Computed values

| Formula | Case | Functional | Remark | Result |
|---|---|---|---|---|
| P adatom on Cu(111) | P coverage 2.0 atoms/nm², lowest-energy site | r2SCAN+rVV10 on rescaled rev-vdW-DF2 geometries | the same calculation in rev-vdW-DF2 missed its lab check on pure metals | adsorption energy of P relative to gas-phase PH3 − 3/2 H2 (negative = exothermic) -0.44 eV |
| adatom of carbon on the CoSi(100) surface terminated by a mixed cobalt–silicon layer | C coverage 1.3 atoms/nm², lowest-energy site | RPBE on rescaled rev-vdW-DF2 geometries | the same calculation in rev-vdW-DF2 missed its lab check on pure metals; the clean slab may be magnetic | ΔE_ads(C) vs. CH4(g) − 2 H2(g) (< 0 exothermic) 3.01 eV |
| AlMe3 adsorbed on fluorinated monoclinic HfO2(-111), with 18.3 F per nm² | associative (non-dissociative) adsorption at 0.76 nm⁻² | ωB97M-V//r2SCAN+rVV10 | not checked against measurements; partly dissociated, with a bond stretched by over 18%; the surface is metastable, as it has a lower form; at best metastable, as a reacted form is lower in r2SCAN+rVV10; a bond of the surface opens | adsorption energy referenced to half a gas-phase Al2Me6 dimer -0.50 eV |
| AlMe3 adsorbed on amorphous Si3N4 with 4.3 F and 4.3 NH per nm² | associative (non-dissociative) adsorption at 0.86 nm⁻² | r2SCAN+rVV10 | not checked against measurements; one small patch, and a learned potential made the glass; the surface is metastable, as it has a lower form | adsorption energy referenced to half a gas-phase Al2Me6 dimer -0.51 eV |
| one Xe atom on free-standing monolayer h-BN with a ten-atom hole (two fused rings) whose 8 rim atoms each carry one H | the relaxed defect's two sides differ, and one is called the upper | RPBE-D3(0) on r2SCAN+rVV10 geometries | r2SCAN+rVV10 missed its lab check on the few such cases measured | adsorption energy (in its physisorption well on the upper side, negative if bound) -0.148 eV; adsorption energy (in its physisorption well on the way out below, negative if bound) -0.197 eV |
| AlMe3 adsorbed on Si(111), with one CH3 on each top Si atom | associative (non-dissociative) adsorption at 0.87 nm⁻² | RPBE-D3//r2SCAN+rVV10 | not checked against measurements | adsorption energy referenced to half a gas-phase Al2Me6 dimer 0.00 eV |
| bare AlN(000-1)-2×2 surface with Al adatoms | reaction GaCH3(g) → GaCH3* (adsorption of a growth species), periodic surface cell, 1.00 nm² | ωB97M-V//r2SCAN+rVV10 | not checked against measurements | ΔE_ads (negative when energetically favorable) -2.39 eV |
| AlMe2Cl adsorbed on fluorinated wurtzite ZnO(10-10), with 11.9 F per nm² | associative (non-dissociative) adsorption at 0.75 nm⁻² | ωB97M-V//r2SCAN+rVV10 | not checked against measurements; the surface is metastable, as it has a lower form; at best metastable, as a reacted form is lower in r2SCAN+rVV10; a bond of the surface opens | adsorption energy relative to half a free dimethylaluminium chloride molecule, [AlMe2Cl]2 -1.30 eV |
| one N2 molecule on free-standing pristine hexagonal bilayer SiO2 | - | rev-vdW-DF2 on r2SCAN+rVV10 geometries | r2SCAN+rVV10 missed its lab check on the few such cases measured | physisorption energy (negative if bound) -0.107 eV; energy at the minimum within the aperture relative to the separated gas and sheet 0.124 eV |
| clean InN(11-20) | reaction GaCH3(g) → GaCH3* (adsorption of a growth species), 1.40 nm² cell | HSE06-D3(BJ)//r2SCAN+rVV10 | not checked against measurements | ΔE_ads (negative when energetically favorable) -2.72 eV |
| one HF molecule on free-standing pristine monolayer 1H-MoS2 | - | r2SCAN+rVV10 | r2SCAN+rVV10 missed its lab check on the few such cases measured | physisorption energy (negative if bound) -0.163 eV |
| AlCl3 adsorbed on 4H-SiC(000-1), with one H on each top C atom | coverage 1.02 per nm², intact | rev-vdW-DF2//r2SCAN+rVV10 | not checked against measurements | adsorption energy using one-half the total energy of free Al2Cl6 as the zero 0.18 eV |
| one HF molecule on free-standing monolayer 1H-WS2 with two S vacancies, one in each face and as close as they can be | - | HSE06-D3(BJ) on r2SCAN+rVV10 geometries | r2SCAN+rVV10 missed its lab check on the few such cases measured; the molecule can also react with the sheet | physisorption energy (negative if bound) -0.242 eV |
| one H2O molecule on free-standing monolayer h-BN with a divacancy | - | RPBE-D3(0) on r2SCAN+rVV10 geometries | r2SCAN+rVV10 missed its lab check on the few such cases measured; the molecule can also react with the sheet | physisorption energy (negative if bound) -0.206 eV |
| atomic H on the Si-terminated tetragonal MoSi2(112) surface | H coverage 1.2 atoms/nm², lowest-energy site | BEEF-vdW on rescaled rev-vdW-DF2 geometries | the same calculation in rev-vdW-DF2 missed its lab check on pure metals | adsorption energy per H atom with respect to H2 gas (negative when exothermic) -0.50 eV |
| one H2 molecule on free-standing graphene with a single C vacancy | - | RPBE-D3(0) on r2SCAN+rVV10 geometries | r2SCAN+rVV10 missed its lab check on the few such cases measured; the molecule can also react with the sheet | physisorption energy (negative if bound) -0.064 eV |
| clean AlAs (110) | reaction GaCH3(g) → GaCH3* (adsorption of a growth species), periodic surface cell, 1.36 nm² | rev-vdW-DF2//r2SCAN+rVV10 | not checked against measurements | ΔE_ads (negative when energetically favorable) -1.67 eV |
| AlCl3 on the hydroxylated (-111) facet of monoclinic-phase ZrO2 bearing 4.5 bridging OH nm⁻² | associative (non-dissociative) adsorption at 0.75 nm⁻² | HSE06-D3//r2SCAN+rVV10 | not checked against measurements; a bond of the surface opens | adsorption energy using one-half the total energy of free Al2Cl6 as the zero -3.35 eV |
| AlCl3 adsorbed on OH/H2O-terminated GaN(0001), 3 OH and 1 H2O per 4 top Ga atoms | associative (non-dissociative) adsorption at 0.95 nm⁻² | HSE06-D3//r2SCAN+rVV10 | not checked against measurements; the slab has an unscreened polarization field; the surface is metastable, as it has a lower form; a bond of the surface opens | adsorption energy using one-half the total energy of free Al2Cl6 as the zero -2.34 eV |
| atomic C on the Al/Co-terminated CoAl(110) surface | 1.5 C atoms/nm², most stable site | RPBE on rescaled rev-vdW-DF2 geometries | the same calculation in rev-vdW-DF2 missed its lab check on pure metals | ΔE_ads(C) vs. CH4(g) − 2 H2(g) (< 0 exothermic) 1.93 eV |
| unsupported single-layer h-BN containing one N monovacancy (V_N) with a single He atom on it | the relaxed defect's two sides differ, and one is called the upper | rev-vdW-DF2 on r2SCAN+rVV10 geometries | r2SCAN+rVV10 missed its lab check on the few such cases measured | adsorption energy (in its physisorption well on the upper side, negative if bound) -0.024 eV |
| BH3 adsorbed on amorphous Al2O3 with 7.2 OH per nm² | coverage 0.90 per nm², intact | r2SCAN+rVV10 | not checked against measurements; one small patch, and a learned potential made the glass; the surface is metastable, as it has a lower form; a bond of the surface opens | adsorption energy using one-half the total energy of free B2H6 as the zero -0.64 eV |
| AlCl3 on clean Ge(100)-p(2×2) with buckled dimers | associative (non-dissociative) adsorption at 0.78 nm⁻² | ωB97M-V//r2SCAN+rVV10 | the same calculation in r2SCAN+rVV10 missed its lab check | adsorption energy using one-half the total energy of free Al2Cl6 as the zero -1.19 eV |
| one Ar atom on free-standing monolayer h-BN with a four-atom hole (one N and its three neighbours) whose 6 rim atoms are replaced by O | - | RPBE-D3(0) on r2SCAN+rVV10 geometries | r2SCAN+rVV10 missed its lab check on the few such cases measured | physisorption energy (negative if bound) -0.090 eV |
| BH3 on clean Rh(111) | associative (non-dissociative) adsorption at 1.01 nm⁻² | vdW-DF2 | the same calculation in r2SCAN+rVV10 missed its lab check | adsorption energy using one-half the total energy of free B2H6 as the zero -0.80 eV |
| atomic S on the Al-terminated θ-CuAl2(001) surface | S coverage 1.4 atoms/nm², lowest-energy site | rev-vdW-DF2 | this method missed its lab check on pure metals | ΔE_ads for H2S(g) + * → S* + H2(g) (negative if exothermic) -2.27 eV |
| AlMe2Cl adsorbed on Si0.5Ge0.5(100), with OH on each dimer's Si and H on its Ge, on alternate sides of the row | associative (non-dissociative) adsorption at 0.82 nm⁻² | r2SCAN+rVV10 | not checked against measurements; one random arrangement of the alloy | adsorption energy relative to half a free dimethylaluminium chloride molecule, [AlMe2Cl]2 -0.88 eV |
| AlMe3 adsorbed on bare C54-TiSi2(001) | associative (non-dissociative) adsorption at 0.64 nm⁻² | r2SCAN+rVV10 | not checked against measurements; the thin slab distorts; the surface is metastable, as it has a lower form; a bond of the surface opens | adsorption energy referenced to half a gas-phase Al2Me6 dimer -1.39 eV |
| one H2 molecule on free-standing pristine monolayer InSe | - | rev-vdW-DF2 on r2SCAN+rVV10 geometries | r2SCAN+rVV10 missed its lab check on the few such cases measured | physisorption energy (negative if bound) -0.038 eV; energy at the minimum within the aperture relative to the separated gas and sheet 0.58 eV |
| AlMe2Cl adsorbed on fluorinated rutile TiO2(110), with 5.2 terminal F and 5.2 bridging F per nm² | associative (non-dissociative) adsorption at 0.87 nm⁻² | HSE06-D3//r2SCAN+rVV10 | not checked against measurements; its spin isn't that in which it was relaxed; the program warned about an electronic state; the gap nearly closes, so it's sensitive to the cell and method; depends on the slab's thickness; the surface is metastable, as it has a lower form; at best metastable, as a reacted form is lower in r2SCAN+rVV10 | adsorption energy relative to half a free dimethylaluminium chloride molecule, [AlMe2Cl]2 -0.18 eV |
| adatom of fluorine on the NiAl(110) surface terminated by a mixed aluminum–nickel layer | F coverage 1.4 atoms/nm², lowest-energy site | BEEF-vdW on rescaled rev-vdW-DF2 geometries | the same calculation in rev-vdW-DF2 missed its lab check on pure metals; has an imaginary mode, so a lower structure may lie near | adsorption energy (F taken from gaseous HF minus ½ H2, negative if exothermic) -1.09 eV |
| AlMe3 adsorbed on bare θ-TaN(0001), ending in Ta | associative (non-dissociative) adsorption at 1.12 nm⁻² | vdW-DF2 | the same calculation in r2SCAN+rVV10 missed its lab check; the surface is metastable, as it has a lower form; at best metastable, as a reacted form is lower in r2SCAN+rVV10 | adsorption energy referenced to half a gas-phase Al2Me6 dimer -0.93 eV |